Calculations on Ca3SeO6 (R-3, no. 148) with PBE0 yield a C44 of 53.63 GPa, a frequency of the highest optical mode at Γ in the computed cell of 762.3 cm^-1, an isotropic Poisson ratio (VRH) of 0.287, a longitudinal wave speed cL in a polycrystal of 7.134 km/s, an aggregate shear-wave velocity VS of 3.897 km/s and a ΘD (elastic) of 563.1 K. Calculations on In3GaAlSb5 (R3m) with PBEsol yield a C44 of 20.82 GPa, an isotropic Poisson ratio (VRH) of 0.285, an empirically estimated Vickers hardness of 3.473 GPa, a longitudinal wave speed cL in a polycrystal of 3.765 km/s, an aggregate shear-wave velocity VS of 2.063 km/s and a ΘD (elastic) of 215.1 K. With MACE-MPA-0 (machine-learned potential), we obtain for V7Pt (I4/mmm, no. 139) a C44 of 58.24 GPa, an isotropic Poisson ratio (VRH) of 0.366, a longitudinal wave speed cL in a polycrystal of 5.917 km/s, an aggregate shear-wave velocity VS of 2.721 km/s and a ΘD (elastic) of 382.8 K. Calculations on digallium pentatelluride (Ga2Te5) (I4/m, no. 87) with r2SCAN yield a C44 of 16.02 GPa, an isotropic Poisson ratio (VRH) of 0.139, a longitudinal wave speed cL in a polycrystal of 2.753 km/s, an aggregate shear-wave velocity VS of 1.782 km/s and a ΘD (elastic) of 182.0 K. With PET-OMAD-S (machine-learned potential), we obtain for BeLi2Br4 (I-42m, no. 121) a C44 of 8.40 GPa, an isotropic Poisson ratio (VRH) of 0.341, a longitudinal wave speed cL in a polycrystal of 2.495 km/s, an aggregate shear-wave velocity VS of 1.225 km/s and a ΘD (elastic) of 138.5 K. With PET-OMat-S (machine-learned potential), we obtain for V3IrGeSi3 (R3, no. 146) a C44 of 89.37 GPa, an isotropic Poisson ratio (VRH) of 0.277, a longitudinal wave speed cL in a polycrystal of 6.290 km/s, an aggregate shear-wave velocity VS of 3.492 km/s and a ΘD (elastic) of 484.3 K. Calculations on InGa5PBi5 (P3m1, no. 156) with PET-MAD-S 1.6 (machine-learned potential) yield a C44 of 20.06 GPa, an isotropic Poisson ratio (VRH) of 0.278, a longitudinal wave speed cL in a polycrystal of 3.275 km/s, an aggregate shear-wave velocity VS of 1.816 km/s and a ΘD (elastic) of 191.6 K. Calculations on MgBeGe2P4 (I-4, no. 82) with PET-OMAD-S (machine-learned potential) yield a C44 of 50.66 GPa, an isotropic Poisson ratio (VRH) of 0.282, a longitudinal wave speed cL in a polycrystal of 6.333 km/s, an aggregate shear-wave velocity VS of 3.488 km/s and a ΘD (elastic) of 429.8 K. Calculations on NbTa7 (P4/mmm) with PET-OMat-S (machine-learned potential) yield a C44 of 30.79 GPa, an isotropic Poisson ratio (VRH) of 0.420, a longitudinal wave speed cL in a polycrystal of 3.826 km/s, an aggregate shear-wave velocity VS of 1.417 km/s and a ΘD (elastic) of 181.8 K. With PET-OMat-S (machine-learned potential), we obtain for MgHfZrPd (P4mm, no. 99) a C44 of 57.42 GPa, an isotropic Poisson ratio (VRH) of 0.302, a longitudinal wave speed cL in a polycrystal of 3.892 km/s, an aggregate shear-wave velocity VS of 2.071 km/s and a ΘD (elastic) of 252.9 K. With r2SCAN, we obtain for MgYPd2 (Fm-3m, no. 225) a C44 of 24.69 GPa, an isotropic Poisson ratio (VRH) of 0.387, a longitudinal wave speed cL in a polycrystal of 4.231 km/s, an aggregate shear-wave velocity VS of 1.819 km/s and a ΘD (elastic) of 229.5 K. With Stillinger-Weber (force field), we obtain for ordered CdS0.2Se0.8 (I-4, no. 82) a C44 of 37.71 GPa, an isotropic Poisson ratio (VRH) of 0.249, a longitudinal wave speed cL in a polycrystal of 4.213 km/s, an aggregate shear-wave velocity VS of 2.434 km/s and a ΘD (elastic) of 267.9 K.